Computed values

* Mn6 Ni5 Pt1 (space group No. 10), biaxially strained by -1.2% in the (010) plane: DFT-PBE maximum distance from Pt to its first-shell neighbors 3.011 Å, strain perpendicular to the (010) plane 1.935 %
* Hf2 O6 Pb1 Sr1 (space group No. 99): DFT-HSE06 calculated minimum direct energy gap 4.787 eV
* Al2SiO5 (space group Pnma), on the lattice of Ga2SiO5: DFT-PBE electron effective mass 0.39 m_e
* Cu1 Mg1 O2 (space group No. 40): MACE-MPA-0 (machine-learned potential) B0 110 GPa
* I6 Pb1 Si1 (space group No. 5): PBE+D3(BJ) mean first-shell distance at the I site 2.699 Å
* Sr2SnTiO6 (space group Pmm2): DFT-PBE (remark: doubtful) direction-averaged hole mass mh (harmonic mean) 1.172 m_e
* SnSi3O8 (space group C2/m), -3% biaxial strain in the (010) plane, other dimensions held: DFT-r2SCAN direction-averaged hole mass mh (harmonic mean) 1.257 m_e, mean in-plane stress σ∥ (positive = tensile) -21.73 GPa
* 4H-SiC, relaxed from P63mc: DFT-PBE G_VRH 185.8 GPa, isotropic Young's modulus in the Voigt–Reuss–Hill (VRH) scheme 432.0 GPa, C11 487.1 GPa, C12 104.4 GPa, C13 51.31 GPa [measured: Young's modulus 480 GPa (4H, single crystal, 298 K, p-type layer, doubly-clamped beams, resonant beam frequency), C11 502 GPa (hexagonal (4H, 6H), single crystal, one value given for both 4H and 6H), C12 95 GPa (hexagonal (4H, 6H), single crystal, one value given for both 4H and 6H), C13 56 GPa (hexagonal (4H, 6H), single crystal, one value given for both 4H and 6H); SiC (hexagonal (α)): shear modulus 192 GPa (ceramic, 293 K, high purity, hot-pressed powder)]
* Hf1 O3 Sr1 (space group No. 63): DFT-PBE mean atomic volume 14 Å³/atom
* W2MoVS8 (space group Pmm2): DFT (LDA) mean atomic volume 17 Å³/atom
* O4 Ru3 (space group No. 227): DFT-r2SCAN net magnetic moment μ 0.2 Bohr magnetons per atom
* K6 Nb1 S16 Ta1 (space group No. 5): MACE-MPA-0 (machine-learned potential) mean atomic volume 27 Å³/atom
* Al1 B1 Mn6 Sb1 (space group No. 174), FM: DFT (LDA) density of states within about 0.2 eV of the Fermi energy 1.117 states/eV per atom, spin polarization near the Fermi level 32.56 %, largest atomic spin magnetic moment 2.234 μB
* In2Al3B3N8 (space group Pm): r2SCANh calculated minimum direct energy gap 3.108 eV
* O3 W1 (space group No. 221): RPBE (remark: doubtful: it includes the strain energy of another functional's geometry) total-energy difference E − E_P4̄21m 40.57 meV/atom
* N4 O4 Ta3 V1 (space group No. 8): PET-OMat-S (machine-learned potential) (remark: without LO-TO splitting) highest optical phonon frequency at Γ 925 cm⁻¹
* Ge1 Si1 (space group No. 194): DFT-PBEsol ΔHf 0.3 eV/atom
* YNb (space group R-3m): DFT-r2SCAN mean atomic volume 23 Å³/atom
* CaTiO3 (space group R3m): DFT-PBEsol direction-averaged hole mass mh (harmonic mean) 1.228 m_e
* Cu1 Nb1 (space group No. 123): PET-OMAD-S (machine-learned potential) lowest zone-center optical phonon frequency (negative if imaginary) 170.9 cm⁻¹
* Lu1 Mg8 Rb2 Sb8 Y1 (space group No. 12), biaxially strained by +1% in the (001) plane: DFT-PBEsol electron effective mass 0.27 m_e
* C4 Pb1 Si3 (space group No. 156): DFT-PBE electron effective mass 0.35 m_e
* Hf3 Si5 W4 (space group No. 8): PET-MAD-S 1.6 (machine-learned potential) lowest zone-center optical phonon frequency (negative if imaginary) 72.08 cm⁻¹
* B6 La1 (space group No. 221), lattice parameters set to YB₆ values: DFT-PBEsol B0 209 GPa [measured: unstrained B6 La1 (Pm-3m): bulk modulus 170 GPa (200 K, from elastic constants)]